Computed values

## stannite-type Cu2ZnSnSe4, Sn-on-Zn antisite
r2SCAN with HSE06 band edges results
remark: further charges may be stable
number of unpaired electrons (q = +2): 0.00
number of unpaired electrons (q = +1): 1

## delafossite LaCuO2, O-site C
r2SCAN with HSE06 band edges results
number of unpaired electrons (q = +4): 0.00
number of unpaired electrons (q = +3): 1
number of unpaired electrons (q = +2): 0.00
number of unpaired electrons (q = 0): 2
number of unpaired electrons (q = -1): 1
number of unpaired electrons (q = -2): 0.00

## YSc3Se6 (space group P2_1/m, No. 11), vacancy on the Sc sublattice, crystallographic site 2e, x/a = 0.17, y/b = 0.25, z/c = 0.6
r2SCAN with HSE06 band edges results
remark: further charges may be stable
number of unpaired electrons (q = +1): 0.00
number of unpaired electrons (q = -2): 1
number of unpaired electrons (q = -3): 0.00

## AgInTeS (space group Cc, No. 9), In-site Mn
r2SCAN+rVV10 with HSE06 band edges results
remark: further charges may be stable
number of unpaired electrons (q = 0): 4
number of unpaired electrons (q = -1): 5

## beta-SrCN2 (space group R-3m), interstitial Sr
r2SCAN with HSE06 band edges results
remark: further charges may be stable
number of unpaired electrons (q = +2): 0.00
number of unpaired electrons (q = +1): 1
number of unpaired electrons (q = 0): 0.00

## inverse spinel Mg2SnO4 (space group Imma, No. 74), vacancy on the O sublattice, 8h site at (0, 0.02, 0.24)
r2SCAN with HSE06 band edges results
remark: further charges may be stable
number of unpaired electrons (q = +2): 0.00
number of unpaired electrons (q = +1): 1
number of unpaired electrons (q = 0): 0.00

## Ir2S3 (space group Pbcn, No. 60), S interstitial
r2SCAN with HSE06 band edges results
number of unpaired electrons (q = +2): 0.00
number of unpaired electrons (q = +1): 1
number of unpaired electrons (q = 0): 0.00

## ZnZrNb2O8 (space group P2, No. 3), Zn-site Al
r2SCAN with HSE06 band edges results
remark: further charges may be stable
number of unpaired electrons (q = +1): 0.00
number of unpaired electrons (q = 0): 1

## wurtzite BeTe, Be interstitial
r2SCAN with HSE06 band edges results
number of unpaired electrons (q = +2): 0.00
number of unpaired electrons (q = +1): 1
number of unpaired electrons (q = 0): 0.00
number of unpaired electrons (q = -1): 1
number of unpaired electrons (q = -2): 0.00
number of unpaired electrons (q = -3): 1

## Ba2YTaO6 (space group I4/m, No. 87), vacancy on the Y sublattice
r2SCAN with HSE06 band edges results
remark: further charges may be stable
number of unpaired electrons (q = +3): 0.00
number of unpaired electrons (q = +2): 1
number of unpaired electrons (q = -3): 0.00

## Rb2Bi2(SeO3)3F2 (space group Cm, No. 8), O-on-F antisite
r2SCAN with HSE06 band edges results
remark: further charges may be stable
number of unpaired electrons (q = 0): 1
number of unpaired electrons (q = -1): 0.00

## Ca5MgTe6 (space group C2/m, No. 12), Ca-site Li, site at 0 0 0, multiplicity 2, Wyckoff letter a
r2SCAN+rVV10 with HSE06 band edges results
remark: further charges may be stable
number of unpaired electrons (q = 0): 1
number of unpaired electrons (q = -1): 0.00

## BeO (space group P42/mnm), O vacancy
r2SCAN with HSE06 band edges results
remark: further charges may be stable
number of unpaired electrons (q = +2): 0.00
number of unpaired electrons (q = +1): 1
number of unpaired electrons (q = 0): 0.00
number of unpaired electrons (q = -2): 0.00

## delta′-SrSiO3 (space group P21/c), Si vacancy, site 4e at 0.16 0.09 0.41
r2SCAN with HSE06 band edges results
number of unpaired electrons (q = +2): 0.00
number of unpaired electrons (q = +1): 1
number of unpaired electrons (q = 0): 2
number of unpaired electrons (q = -1): 1
number of unpaired electrons (q = -2): 0.00
number of unpaired electrons (q = -3): 1

## InAsSe3 (space group C2/m, No. 12), Se-on-In antisite
r2SCAN+rVV10 with HSE06 band edges results
number of unpaired electrons (q = +1): 0.00
number of unpaired electrons (q = 0): 1
number of unpaired electrons (q = -1): 0.00

## trigonal Se (space group P3121), Se vacancy
r2SCAN+rVV10 with HSE06 band edges results
remark: From another starting structure this defect rearranged the whole cell, so a lower form exists, its energies are upper limits, and its levels may be wrong
number of unpaired electrons (q = +1): 1
number of unpaired electrons (q = 0): 0.00
number of unpaired electrons (q = -1): 1
number of unpaired electrons (q = -2): 0.00